Compound  Space group  System  Method  Remark  Result
antiparallel bilayer of GaSe-type AlSe on GaSe in AbbA BaaB stacking  -  stacking sequence read from the bottom up, capital letters denote anions, lattice-matched by strain  HSE06 on r2SCAN+rVV10 geometries  not checked against measurements  calculated bandgap energy 2.3 eV
carbon-doped oxide (SiCOH) with one CH3 per Si (amorphous Si22C22O33H66 model)  -  reaction Si-CH3 + HBr → Si-Br + CH4 of one molecule with one Si-CH3 bond, for one 1.85 Å Si–C bond selected for low product energy, attacked Si coordinated by 2 O and 2 C, leaving C by 3 H and 1 Si, at 111°, 111° and 112° to the breaking bond  PBE0-D3(BJ) on r2SCAN+rVV10 geometries  the same calculation in r2SCAN+rVV10 missed its lab check on reaction energies; the glass is a bond-switching model  reaction energy ΔE (from the isolated molecule and bare glass, byproduct released as gas, negative if favorable) -1.19 eV
zincblende GaAs  -  oxygen incorporated on the arsenic sublattice complexed with selenium incorporated on the arsenic sublattice, charge +1, spin 1/2, about Cs symmetry, nucleus: O with 3 Ga at 2.01 to 2.02 Å, part of the defect, 2.98 Å from the atom with the most spin  PBEsol on HSE06 geometries  this charge is never the stable one  ¹⁷O isotropic hyperfine coupling constant -109 MHz; anisotropic part b of the ¹⁷O hyperfine interaction (A∥ = a_iso + 2b) -6.64 MHz; electric quadrupole interaction constant eQV_zz/h of O-17 6.24 MHz; Voronoi spin population of the atom 0.083 electrons
wurtzite AlN  #186  boron incorporated on the aluminum sublattice complexed with hafnium incorporated on the aluminum sublattice, charge +1, atom: N with 1 B at 1.69 Å, 2 Al at 1.94 to 1.95 Å and 1 Hf at 2.05 Å, 1.7 Å from the defect  r2SCAN ΔSCF  such values missed their lab check  N 1s BE shift vs. pristine crystal 0.71 eV; initial-state N 1s binding-energy shift with respect to the pristine crystal 0.99 eV; final-state contribution to the N 1s core-level shift relative to the perfect crystal -0.28 eV
clean (0001) surface of β-Si3N4  -  surface N atom (bonded to 2 Si, and to Al of the adsorbate; 0.4 Å below the adsorbate-free surface's top heavy atom; one of 3 alike) beside reacted AlMe2(OiPr) (split into Al (on N), 2 × CH3 (on Si) and C3H7O (on Si)), θ = 0.67 nm⁻²  HSE06 ΔSCF on r2SCAN+rVV10 geometries  its lab check passed, but had no case like this; the surface is metastable, as it has a lower form; other products may be lower  BE(N 1s) relative to E_vac of the surface prior to adsorption (single-line experimental calibration) 402.45 eV; XPS chemical shift of N 1s from the substrate component -0.21 eV
gas-phase SiH2Cl2 activation by RuCl2(CO)2 through oxidative addition to yield Ru(SiH2Cl)Cl3(CO)2  -  -  transition-state theory with Eckart tunneling on r2SCAN-D4//ωB97X-D3(BJ) (ωB97X-V for some structures)  the same calculation in ωB97M-V missed its lab check on rates; a lower saddle may exist; needs a change of spin, so may be far slower; may be far slower at low pressure; a path in another spin may be far faster  log10(k_∞/cm³ molecule⁻¹ s⁻¹) at 100 °C on the triplet surface -35.0; log10(k_∞/cm³ molecule⁻¹ s⁻¹) at 200 °C on the triplet surface -30.6; log10(k_∞/cm³ molecule⁻¹ s⁻¹) at 300 °C on the triplet surface -27.7; log10(k_∞/cm³ molecule⁻¹ s⁻¹) at 400 °C on the triplet surface -25.7
reaction Rh(CH2CHCHCH2)(Cp)* + O* → Rh(cyclo[CCHCHCHCH])(CH2CHCHCH2)* + OH* on Rh(100)  -  -  r2SCAN+rVV10//rev-vdW-DF2  this method puts whole depositions too far uphill; an adsorbate's ring lies on the surface, and has nearly left its metal  surface reaction energy ΔE, each adsorbate in its own cell -0.65 eV
amorphous gallium-zinc oxide (2:1 Ga:Zn)  -  Ga atom (with a share of the trapped electrons; neighbours O at 1.90, 1.90, 2.23 and 2.30 Å; nearest metal Ga at 2.62 Å; 1.48 Å from the defect) at an O vacancy (charge 0; the missing O was bonded to 2 Ga and 1 Zn; nearest metals Ga at 1.5 Å, Ga at 1.5 Å, Zn at 2.3 Å, Ga at 2.9 Å and Ga at 3.3 Å)  LAK ΔSCF on r2SCAN geometries  not checked against measurements; a learned potential made the glass  XPS chemical shift ΔE_b of the Ga 2p level relative to its mean in the defect-free film 0.14 eV
gas-phase ligand exchange NbCp(CO)4 + Al(CH3)3 → Nb(CH3)(CO)4 + Al(CH3)2Cp  -  -  ωB97X-D3(BJ)  -  ΔS‡ (298 K, 1 bar, singlet path, relative to separated reactants) -221.0 J/(mol K); zero-point contribution to the transition-state enthalpy relative to the separated reactants, singlet path 7.4 kJ/mol
Mg substituting for one Co atom in the top layer of Co/Si-terminated CoSi2(110)  -  Mg does not stay on-site when relaxed  rev-vdW-DF2  this method missed its lab check on pure metals  formation energy of substitutional Mg on the Co site, referenced to solid Mg and ferromagnetic solid Co 0.52 eV; E_seg (vs. equivalent site 3.8 Å deep, negative when this site is preferred) -2.66 eV
short-circuited Mo(110)/Pca2_1-Hf0.5Zr0.5O2(001)/Mo(110) heterostructure  -  film: ordered alloy of 8 cation planes, biaxial strain: +1%, electrodes: bcc Mo strained to the film, interfaces: abrupt, single domain, P reference: cubic fluorite  TASK on r2SCAN+rVV10 geometries  not checked against measurements  electric field in the film perpendicular to the interfaces (positive in the polarisation direction) -1.4 MV/cm
amorphous In-Ga-Zn-O (In:Ga:Zn = 1:3:6)  -  O atom (neighbours Ga at 1.90 Å (which has 4 O), Zn at 1.99 Å (4 O), Zn at 2.07 Å (4 O), Zn at 2.10 Å (4 O); 2.2 Å from the defect) at an O vacancy (charge +2; the missing O was bonded to 2 Ga and 1 Zn; nearest metals Ga at 2.0 Å, Zn at 2.5 Å, Zn at 3.1 Å, Ga at 3.2 Å and Zn at 3.4 Å), 1 eV broadening, energies calibrated against the measured ZnO peak  LAK with a full core hole on r2SCAN geometries  such values missed their lab check; a learned potential made the glass; includes a lasting rearrangement of the glass  oxygen K-edge photoabsorption onset (defined by σ reaching 0.25 Mb) 532.09 eV; spectral centroid E_c of the oxygen K-edge absorption in the range 528 to 548 eV 538.61 eV; energy position of peak 1 of 3 in the O K-edge X-ray absorption near-edge structure 533.6 eV; O K-edge photoabsorption peak location (no. 2 of 3) 535.3 eV; O K-edge XAS peak energy E_peak (3rd of 3) 545.6 eV
the gas-phase addition MoO2(acac)2 + HI → MoO(acac)2(OH)I  -  acac: acetylacetonate  ωB97X-D3(BJ)  -  atomic charge of Mo in the first reactant from Hirshfeld population analysis 0.93 e; second reactant's reacting H–I bond length 1.61 angstrom; Mayer bond order in reactant 2 of the H–I bond involved in the reaction 0.99
wurtzite ZnO  P63mc  Pt on Zn's site, net spin 1 μB at charge +1 and 0 μB at charge 0  HSE06 + one-dimensional multiphonon theory  the spin is unsure; near or past the s-wave limit, so it only shows fast capture; such values missed their lab check badly, and real capture can be far faster  σ_n(T = 300 K) for direct multiphonon capture of an electron at a defect of charge +1 9e-14 cm²; σ_n(T = 150 K) for direct multiphonon capture of an electron at a defect of charge +1 1.5e-13 cm²; σ_n(T = 450 K) for direct multiphonon capture of an electron at a defect of charge +1 6.5e-14 cm²; C_n (300 K, direct multiphonon capture, defect charge q = +1 before capture) 2.1e-06 cm³/s; thermal activation energy of σ_n near 300 K, electron capture at q = +1 -0.02 eV
amorphous In-Ga-Zn-O (In:Ga:Zn = 1:4:1)  -  O atom (bonded to 3 Ga at 1.84 to 1.96 Å), defect-free quenched configuration #5  r2SCAN with semicore states  such values missed their lab check; a learned potential made the glass  ¹⁷O quadrupole coupling constant (C_Q) 4.81 MHz
V_Ga near the SiO2/Al0.25Ga0.75N interface on the polar faces of Al0.25Ga0.75N  -  interface 1, metal-polar (0001) surface of Al0.25Ga0.75N adjoining SiO2: site 5.8 Å within Al0.25Ga0.75N, bonded to 4 N  TASK  one site in one model; a broken-symmetry spin state; the same calculation in HSE06 missed its lab check  effective correlation energy U_eff at charge state 0 0.72 eV
gaseous GeH(CF3)  -  name: hydrido(trifluoromethyl)germanium  binary-encounter-Bethe (BEB) theory on G0W0 levels//ωB97X-D3(BJ)  not checked against measurements  electron energy at the peak of the ionisation cross section 92 eV
GaN(10-10):NH2,H (one NH2 per top Ga, one H per top N) with 4.1 NH2 nm⁻² → F  -  0.99 nm² surface cell  r2SCAN+rVV10  -  mean Bader charge per added fluorine atom bonded to 1 Ga -0.77 e; r(F-Ga), average bond length for added F atoms bonded to 1 Ga 1.783 angstrom
θ-Al2O3  #12  gallium incorporated on the aluminum sublattice complexed with a hydrogen interstitial defect, charge 0, spin 1/2, on the Al site with 4 O at a mean 1.77 Å, about C1 symmetry, nucleus: O with 3 Al at 1.77 to 1.88 Å, 2.22 Å from the atom with the most spin  HSE06 hybrid DFT  this charge is never the stable one  ¹⁷O isotropic hyperfine coupling constant -38.6 MHz; anisotropic part b of the ¹⁷O hyperfine interaction (A∥ = a_iso + 2b) -6.79 MHz; electric quadrupole interaction constant eQV_zz/h of O-17 2.98 MHz; quadrupolar asymmetry parameter η_Q 0.16; Voronoi spin population of the atom 0.039 electrons; s-orbital spin population in the atom's PAW sphere 0.005 electrons
clean (100) surface of NiO  -  etch step SOCl2(g) → Cl (on 1 Ni) + SOCl (on 2 Ni and 1 O), with the surface's Ni-O parted (SOCl2 breaking its S-Cl bond), 1.38 nm² surface cell  RPBE//r2SCAN+rVV10  not checked against measurements; no Hubbard U  reaction energy with the separated reactants as the zero of energy -0.39 eV
Hf0.5Zr0.5O2 in the tetragonal P42/nmc phase with 3.12% lanthanum and 3.12% phosphorus substitution on the cation sublattice  -  zero pressure, one Hf15Zr15LaPO64 SQS  HSE06 hybrid DFT  the same calculation in r2SCAN+rVV10 missed its lab check; the tetragonal cell is distorted, and is tetragonal only on average; linear only in small fields  average low-frequency dielectric constant at constant strain 37.6; lowest principal clamped static permittivity ε^S 21.9; intermediate principal value of the clamped static dielectric tensor 43.9; highest principal static k value at fixed strain 47.0
Si0.5Ge0.5(100)-(2×1) surface, each dimer atom capped by one H  -  etch step Cl2(g) → Cl (on a further Ge) + Cl (on a further Si), with the surface's Si-Ge parted (the first reaction of Cl2 near the Si-Ge dimer bond of (*Ge)2(*GeH)SiH), near the site: one Ge atom starts bonded to H at 1.54, Si at 2.40, Si at 2.41, Si at 2.44 Å, 1.22 nm² cell  RPBE//r2SCAN+rVV10  not checked against measurements; one random arrangement of the alloy  E_ads of the reactant prior to reaction (more negative = stronger binding) 0.10 eV; reaction energy with the separated reactants as the zero of energy -2.41 eV
amorphous indium-zinc oxide (1:5 In:Zn)  -  O atom (neighbours Zn at 1.97 Å (which has 4 O), In at 2.06 Å (4 O), In at 2.10 Å (5 O); 2.43 Å from the defect) at an O vacancy holding one H (charge +1; as H on metal; the missing O was bonded to 2 In and 2 Zn; nearest metals Zn at 1.9 Å, In at 2.2 Å, In at 2.4 Å, Zn at 2.7 Å and Zn at 3.6 Å)  r2SCAN meta-GGA  not checked against measurements; a learned potential made the glass; without the cell's charged background, about 0.2 eV higher per unit of positive charge; with the core hole its sign may differ  initial-state O 1s core-level binding energy shift relative to the O average in the defect-free film 0.38 eV; O 1s binding energy shift without final-state effects, relative to the same atom in the absence of the defect 0.31 eV
amorphous In-Ga oxide (In:Ga = 1:5)  -  O atom (bonded to 3 Ga; 3.19 Å from the defect) at an O vacancy holding one H (charge +1; as H on metal; the missing O was bonded to 1 In and 2 Ga; nearest metals Ga at 1.6 Å, In at 2.3 Å, Ga at 2.7 Å, Ga at 2.9 Å and Ga at 3.2 Å)  LAK on r2SCAN geometries  such values missed their lab check; a learned potential made the glass; includes a lasting rearrangement of the glass  ¹⁷O quadrupole coupling constant (C_Q) 3.71 MHz